Calculated properties

We ran optB88-vdW//r²SCAN+rVV10 on the reaction O-H* + MoOCl4 → O-MoOCl3* + HCl at a full inhibitor layer of butylphosphonic acid (bound by BuPO3H2 + OH* → PC4H10O3* + H2O; 3.4 per nm²) on OH-terminated amorphous SiO₂ (4.1 OH nm⁻²) (1.45 nm² of surface per supercell) (remark: not checked against measurements; one patch of a glass that a learned potential made; the slab has a lower form) and found that its ΔE, separated reactants → separated products is 0.85 eV.

We ran r²SCAN+rVV10//rev-vdW-DF2 on decomposition of adsorbed CH₃CO to adsorbed CH₃ and adsorbed CO on the Rh(111) surface (remark: not checked against measurements; the slab's lower magnetic state isn't used) and found that its energy change of the surface reaction, each species adsorbed on its own is -0.55 eV.

We ran r²SCAN+rVV10 on the etch step HCl(g) → Cl (on 2 Zr) + H (on 1 O) (HCl splitting its H-Cl bond, starting over Zr and O) on clean monoclinic ZrO₂(001) surface (simulation box with 1.07 nm² in-plane area) (remark: not checked against measurements; the surface is metastable, as it has a lower form) and found that its reaction energy ΔEr (product relative to isolated reactants) is -1.69 eV.

We ran optB88-vdW//rev-vdW-DF2 on the elementary step SiN(C(CH₃)(NCH₃))(CH₃)* → Si* + Me-amd* over Ru(10-11) (Me-amd: N,N'-dimethylacetamidinate) (remark: not checked against measurements) and found that its energy change of the surface reaction, each species adsorbed on its own is -0.38 eV.

When the reaction Mo(CO)6 → Mo(CO)5* + CO* (with further changes of bonds) on bare C54-TiSi2(001) (1.57 nm² cell) is calculated with rev-vdW-DF2//r²SCAN+rVV10 (remark: not checked against measurements; other bonds change too; the slab has a lower form), the reaction energy with the products still adsorbed, referenced to the separated reactants is -3.23 eV.

We ran optB88-vdW//rev-vdW-DF2 on the reaction Mo(NH2)(HF)F2* → Mo(NH2)F2* + HF* on Mo/N-terminated β-Mo2N(001) (remark: this method puts whole depositions too far uphill) and found that its energy change of the surface reaction, each species adsorbed on its own is -0.06 eV.

When CH₃C* → CH₃* + C* on Mo(110) is calculated with optB88-vdW//rev-vdW-DF2 (remark: not checked against measurements), the energy change of the surface reaction, each species adsorbed on its own is 0.02 eV.

We ran ωB97M-V//r²SCAN+rVV10 on the reaction Ru(tmm)(CO)3 → Ru(tmm)(CO)2* + CO (Ru(tmm)(CO)3 = tricarbonyl(trimethylenemethane)ruthenium) on β-Si₃N₄(0001) with 6.0 × 10¹⁴ cm⁻² OH and 6.0 × 10¹⁴ cm⁻² NH (1.50 nm² of surface per supercell) (remark: not checked against measurements; the slab has a lower form) and found that its reaction energy with the products still adsorbed, referenced to the separated reactants is 0.37 eV, its ΔE, separated reactants → separated products is 0.61 eV and its desorption energy of the gaseous by-product is 0.23 eV.

We ran r²SCAN on r²SCAN+rVV10 geometries on the reaction Si-H + HF → Si-F + H2 of one molecule with one Si-H bond in hydrogenated amorphous Si network (H₁₂Si₁₀₈) in which 10% of the atoms are H (cleaving one typical 1.5 Å bond, attacked Si center with r_Si–H = 1.50 Å and r_Si–Si = 2.35/2.36/2.36 Å, leaving H coordinated by 1 Si) (remark: the same calculation in r2SCAN+rVV10 missed its lab check on reaction energies; a learned potential made the glass; some cells of the glass have a lower form) and found that its overall reaction energy from the separated molecule and glass to the reacted glass and gaseous by-product (negative if exothermic) is -0.95 eV.

When conversion of the ring species cyclo[CH₂CH₂CH₂CH₂CH₂CH₂]* to cyclo[CH₂CH₂CH₂CH₂CH₂CH]* with release of H* onto Ir(211) is calculated with rev-vdW-DF2 (remark: not checked against measurements), the energy change of the surface reaction, each species adsorbed on its own is -0.64 eV.

We ran optB88-vdW//r²SCAN+rVV10 on the reaction OH* + APTES → C9H22NO3Si* + H2O (APTES = (3-aminopropyl)triethoxysilane) on OH-terminated amorphous Al₂O₃ (7.2 OH nm⁻²) (1.11 nm² of surface per supercell) (remark: not checked against measurements; one patch of a glass that a learned potential made; the slab has a lower form) and found that its reaction energy with the products still adsorbed, referenced to the separated reactants is -1.69 eV, its ΔE, separated reactants → separated products is -0.75 eV and its desorption energy of the gaseous by-product is 0.95 eV.

We ran r²SCAN+rVV10//rev-vdW-DF2 on the dissociation of (CH₃)₃CNH* into (CH₃)₃CN* and H* on N-terminated ε-TaN(10-11) (remark: not checked against measurements) and found that its energy change of the surface reaction, each species adsorbed on its own is -0.96 eV.